According to r2SCAN, neutral Co_Nb in cubic NbCo7 (space group Fm-3m, cubic) (32-atom cell) has an electronic density of states near the Fermi level (within about 0.4 eV) of 0.800 states/eV per atom, a spin polarization P close to the Fermi level of -55.79 %, a total spin moment per cell of 44.8 Bohr magnetons and a largest atomic spin magnetic moment of 2.070 Bohr magnetons.